r2SCAN+rVV10 with HSE06 band edges run on Sr2GaAlSe5 [Cmc21, no. 36], vacant Ga site (remark: further charges may be stable) finished: no-phonon line energy for electron trapping by the defect in charge state +1 = 1.24 eV, reorganisation energy λ for electron capture by a centre of charge +1 = 0.88 eV, mean phonon energy E_ph for capture of an electron by the +1 charge state = 18 meV, lower-bound estimate of the Huang–Rhys parameter S for electron trapping in charge state +1 = 47.9, classical energy barrier to non-radiative electron capture by the defect in charge state +1 = 0.04 eV
r2SCAN with HSE06 band edges run on lutetium pyrogermanate [P-1, no. 2], Ge-on-Lu antisite, Wyckoff position 2i (0.23, 0.45, 0.24) finished: ZPL for capture of a valence-band hole (initial charge state -1) = 2.77 eV, Franck-Condon shift d_FC for capture of a hole by a center of charge -1 = 1.22 eV, mean phonon energy of the q → q + 1 hole-capture transition with q = -1 = 53 meV, lower limit on the Huang–Rhys factor for hole capture by a center of charge -1 = 23.0, classical energy barrier for hole capture by multiphonon emission at charge -1 = 0.49 eV, PL peak position for radiative hole capture by the -1 charge state = 1.54 eV
r2SCAN with HSE06 band edges run on Ba2LaTaO6 [C2/m, no. 12], Ba-on-La antisite finished: no-phonon line energy for electron trapping by the defect in charge state 0 = 4.10 eV, reorganisation energy λ for electron capture by a centre of charge 0 = 1.41 eV, mean phonon energy E_ph for capture of an electron by the 0 charge state = 50 meV, classical energy barrier to non-radiative electron capture by the defect in charge state 0 = 1.27 eV, luminescence peak if a centre of charge 0 captures an electron radiatively = 2.68 eV, emission bandwidth at 300 K for electron capture by a center of charge 0 = 0.72 eV
r2SCAN with HSE06 band edges run on K2ZrGe2O7 [C2/c], Al on Ge's site (remark: further charges may be stable) finished: no-phonon line energy for electron trapping by the defect in charge state 0 = 4.05 eV, reorganisation energy λ for electron capture by a centre of charge 0 = 1.64 eV, mean phonon energy E_ph for capture of an electron by the 0 charge state = 51 meV, lower-bound estimate of the Huang–Rhys parameter S for electron trapping in charge state 0 = 32.3, classical energy barrier to non-radiative electron capture by the defect in charge state 0 = 0.89 eV, luminescence peak if a centre of charge 0 captures an electron radiatively = 2.41 eV
r2SCAN with HSE06 band edges run on ordered In0.125Ga0.875As [F-43m, no. 216], substitutional Fe impurity at the Ga site, at (x, y, z) = (0.0, 0.25, 0.25), Wyckoff 24g finished: ZPL for capture of a valence-band hole (initial charge state -1) = 0.61 eV, Franck-Condon shift d_FC for capture of a hole by a center of charge -1 = 0.05 eV, PL peak position for radiative hole capture by the -1 charge state = 0.56 eV, emission linewidth at 300 K for hole capture by the -1 charge state = 0.12 eV
r2SCAN+rVV10 with HSE06 band edges run on Ag2Ga2TeSe3 [C2, no. 5], vacant Se site, Wyckoff site 4c, atomic coordinates 0.25, 0.23, 0.29 finished: ZPL for capture of a valence-band hole (initial charge state -1) = 1.05 eV, Franck-Condon shift d_FC for capture of a hole by a center of charge -1 = 0.16 eV, mean phonon energy of the q → q + 1 hole-capture transition with q = -1 = 18 meV, lower limit on the Huang–Rhys factor for hole capture by a center of charge -1 = 8.8, classical energy barrier for hole capture by multiphonon emission at charge -1 = 1.24 eV, PL peak position for radiative hole capture by the -1 charge state = 0.89 eV
HSE run on tungstenite (tungsten disulfide) [P63/mmc, no. 194], substitutional Si impurity at the W site finished: ZPL for capture of a valence-band hole (initial charge state -2) = 0.93 eV, Franck-Condon shift d_FC for capture of a hole by a center of charge -2 = 0.05 eV, PL peak position for radiative hole capture by the -2 charge state = 0.88 eV, emission linewidth at 300 K for hole capture by the -2 charge state = 0.12 eV
r2SCAN+rVV10 with HSE06 band edges run on tritin tetroxide [P21/c, no. 14], substitutional N impurity at the O site, Wyckoff 4e, x = 0.1, y = 0.2, z = 0.72 (remark: further charges may be stable) finished: no-phonon line energy for electron trapping by the defect in charge state 0 = 1.59 eV, reorganisation energy λ for electron capture by a centre of charge 0 = 0.61 eV, mean phonon energy E_ph for capture of an electron by the 0 charge state = 47 meV, lower-bound estimate of the Huang–Rhys parameter S for electron trapping in charge state 0 = 13.1, classical energy barrier to non-radiative electron capture by the defect in charge state 0 = 0.39 eV, luminescence peak if a centre of charge 0 captures an electron radiatively = 0.98 eV
r2SCAN with HSE06 band edges run on Ge2ON2 [Cmc21], Ni on Ge's site finished: no-phonon line energy for electron trapping by the defect in charge state 0 = 2.78 eV, reorganisation energy λ for electron capture by a centre of charge 0 = 0.53 eV, mean phonon energy E_ph for capture of an electron by the 0 charge state = 76 meV, lower-bound estimate of the Huang–Rhys parameter S for electron trapping in charge state 0 = 7.0, classical energy barrier to non-radiative electron capture by the defect in charge state 0 = 2.39 eV, luminescence peak if a centre of charge 0 captures an electron radiatively = 2.25 eV
r2SCAN with HSE06 band edges run on Cu2GaAlSe2S2 [C2], Si on Al's site (remark: further charges may be stable) finished: ZPL for capture of a valence-band hole (initial charge state -1) = 1.99 eV, Franck-Condon shift d_FC for capture of a hole by a center of charge -1 = 0.78 eV, PL peak position for radiative hole capture by the -1 charge state = 1.21 eV, emission linewidth at 300 K for hole capture by the -1 charge state = 0.48 eV
DD-RSH-CAM run on wolframite-type ScTaO4 [P2/c], O vacancy, site 4g at 0.28 0.39 0.06 (remark: further charges may be stable) finished: ZPL for capture of a valence-band hole (initial charge state +1) = 4.53 eV, Franck-Condon shift d_FC for capture of a hole by a center of charge +1 = 1.33 eV, mean phonon energy of the q → q + 1 hole-capture transition with q = +1 = 57 meV, lower limit on the Huang–Rhys factor for hole capture by a center of charge +1 = 23.1, classical energy barrier for hole capture by multiphonon emission at charge +1 = 1.93 eV, PL peak position for radiative hole capture by the +1 charge state = 3.20 eV
r2SCAN+rVV10 with HSE06 band edges run on O'-form phosphorus pentoxide, interstitial O finished: no-phonon line energy for electron trapping by the defect in charge state -1 = 4.00 eV, reorganisation energy λ for electron capture by a centre of charge -1 = 3.29 eV
r2SCAN with HSE06 band edges run on SrCuSeF [P4/nmm], F vacancy finished: ZPL for capture of a valence-band hole (initial charge state 0) = 1.67 eV, Franck-Condon shift d_FC for capture of a hole by a center of charge 0 = 0.64 eV, mean phonon energy of the q → q + 1 hole-capture transition with q = 0 = 22 meV, lower limit on the Huang–Rhys factor for hole capture by a center of charge 0 = 29.3, classical energy barrier for hole capture by multiphonon emission at charge 0 = 0.41 eV, PL peak position for radiative hole capture by the 0 charge state = 1.03 eV
r2SCAN with HSE06 band edges run on YSc3O6 [Ia-3], Mg on Sc's site finished: no-phonon line energy for electron trapping by the defect in charge state 0 = 4.34 eV, reorganisation energy λ for electron capture by a centre of charge 0 = 1.12 eV, mean phonon energy E_ph for capture of an electron by the 0 charge state = 56 meV, lower-bound estimate of the Huang–Rhys parameter S for electron trapping in charge state 0 = 19.9, classical energy barrier to non-radiative electron capture by the defect in charge state 0 = 2.33 eV, luminescence peak if a centre of charge 0 captures an electron radiatively = 3.23 eV
r2SCAN with HSE06 band edges run on Ba3HfF10 [Cmcm, no. 63], substitutional Sm impurity at the Ba site, Wyckoff site 4c, atomic coordinates 0, 0.11, 0.25 (remark: further charges may be stable) finished: ZPL for capture of a valence-band hole (initial charge state 0) = 7.93 eV, Franck-Condon shift d_FC for capture of a hole by a center of charge 0 = 1.55 eV, mean phonon energy of the q → q + 1 hole-capture transition with q = 0 = 42 meV, lower limit on the Huang–Rhys factor for hole capture by a center of charge 0 = 37.0, classical energy barrier for hole capture by multiphonon emission at charge 0 = 6.53 eV, PL peak position for radiative hole capture by the 0 charge state = 6.37 eV
r2SCAN with HSE06 band edges run on HfOS [P213], Nb on Hf's site finished: ZPL for capture of a valence-band hole (initial charge state 0) = 2.13 eV, Franck-Condon shift d_FC for capture of a hole by a center of charge 0 = 0.48 eV, mean phonon energy of the q → q + 1 hole-capture transition with q = 0 = 59 meV, lower limit on the Huang–Rhys factor for hole capture by a center of charge 0 = 8.2, classical energy barrier for hole capture by multiphonon emission at charge 0 = 1.42 eV, PL peak position for radiative hole capture by the 0 charge state = 1.65 eV